Computed values

We ran BEEF-vdW on SrMg3C8 in Cm (remark: doubtful: it includes the strain energy of another functional's geometry) and found that its MgC2–SrC2 mixing energy (C2/m endmembers as reference) is 63.82 meV per atom.
When a (010) slab of VIn2O5 in Cmcm (d_slab = 10.7 Å) is calculated with hybrid DFT (HSE06) (remark: doubtful), the calculated VBM–CBM gap is 0.32 eV.
When a thin (11-20)-oriented layer of Sr2AsI (roughly 9 angstroms thick, using the ordered phase's crystallographic axes, outermost arsenic atoms replaced by antimony) is calculated with GW (G₀W₀@r2SCAN), the calculated minimum direct energy gap is 2.447 eV.
When a neutral Au vacancy (site 4 of 4) in Ba2Au5Ge3 in P-4m2 (30-atom cell, from the pure elements) is calculated with DFT (r2SCAN), the defect formation energy is 0.81 eV.
When a Li_Ga center in Ga2ScLa in P4/mmm (Li doping level: 12.5%) is calculated with DFT (PBEsol), the electronic DOS in a window of about ±0.4 eV centered on the Fermi energy is 0.633 states/eV per atom.
We ran MACE-MPA-0 (machine-learned potential) on Pb6SeS5 in P-62m (remark: doubtful: the cell and its end members may not have kept one structure) and found that its PbS–PbSe mixing energy (P63/mmc endmembers as reference) is -0.454 meV per atom.
We ran r2SCAN+rVV10 on an As_Te center (site 1 of 3) in a sheet of W2SeTe3 (on 1 of 18 sublattice sites) (remark: doubtful: it includes the strain energy of another functional's geometry) and found that its substitution energy E_sub is 0.88 eV.
When the (100) surface of V5Al3 in I4/mmm (9.1 Å film) is calculated with r2SCAN+D3(BJ)-ATM, the electron work function is 4.51 eV.
We ran hybrid DFT (HSE06) on an Ir_Fe center (3-fold site) in BiSnFe2O6 in R3 (on 1 of 8 sublattice sites) (remark: not the ground state; doubtful: the cells may be in different spin or electronic states, so their differences needn't come from the stated change) and found that its electronic DOS in a window of about ±0.4 eV centered on the Fermi energy is 0.093 states/eV per atom and its spin polarization around the Fermi energy is -100 %.
We ran HSEsol on a (10-10) slab of Fe3RuY2 in P6_3/mmc (d_slab = 13.1 Å) (remark: doubtful: it includes the strain energy of another functional's geometry) and found that its surface formation energy is 1.33 J m⁻².
When a V_O^{×} center (site 4 of 5) in ScBaNaSi2O7 in P2_1/m (24-atom supercell, elemental reference states) is calculated with WC (remark: doubtful: it includes the strain energy of another functional's geometry), the defect formation energy is 5.80 eV.
When a Mo_Co center in CsCl-type CoSi (on 1 of 16 sublattice sites) is calculated with PBEsol+DMFT, the max. long-lived d moment (PM state) is 0.413 μB and the largest instantaneous d-electron local moment is 1.622 μB.
When a (11-20) slab of AlZnBa2 in R3m (d_slab = 6.7 Å) is calculated with r2SCAN+SOC, the electronic DOS in a window of about ±0.2 eV centered on the Fermi energy is 1.050 states/eV per atom.
We ran HISS on Ga3In3STe5 in Cm and found that its conduction-band effective mass is 0.38 m_0.
We ran r2SCAN+rVV10 on a Se_Pb^{×} center (next to 6 Se) in Pb2SSe in Pmmm (24-atom simulation cell) and found that its calculated E_gap (HOMO-LUMO) is 0.000 eV.
We ran DFT (PBEsol) on a thin (110)-oriented layer of AlPt2Mn (thickness ~12 Å, In replacing the outermost Al atoms) and found that its average nearest-neighbour interatomic distance is 2.601 Å, its out-of-plane distance between the outermost atoms is 11.34 Å and its nearest-neighbor distance between a substituted site and the rest of the film is 2.733 Å.
When a Ti_Sc center in In2ScN3 in P-3m1 (on 1 of 4 sublattice sites) is calculated with r2SCAN0, the calculated E_gap (HOMO-LUMO) is 2.289 eV, the total magnetization of the cell is 1 μB and the max. atomic spin moment ms is 0.802 μB.
We ran revTPSS on Zn3RhIr2Y3 in P-62m (remark: doubtful: it includes the strain energy of another functional's geometry) and found that its enthalpy of formation is -0.63 eV atom⁻¹.
When a (001) slab of TiGe in Cmcm (d_slab = 9.2 Å) is calculated with DFT (r2SCAN), the calculated VBM–CBM gap is 0.00 eV.
We ran BLYP on a (100) slab of HgK2GeSe4 in I-42m (d_slab = 7.9 Å) and found that its electron affinity is 2.85 eV.
We ran MVS on InRhZr in Amm2 and found that its electronic DOS in a window of about ±0.4 eV centered on the Fermi energy is 0.716 states/eV per atom.
We ran DFT (PBEsol) on ScCaSb in I4/mmm and found that its electronic DOS in a window of about ±0.4 eV centered on the Fermi energy is 1.018 states/eV per atom.
When a (010) slab of Mo3W2V3 in Immm (d_slab = 10.9 Å) is calculated with hybrid DFT (HSE06), the electron work function is 4.82 eV.
When a thin (110)-oriented layer of GaZn2Au (thickness ~7 Å, Ni replacing the outermost Au atoms) is calculated with DFT (PBEsol), the electron work function is 4.53 eV.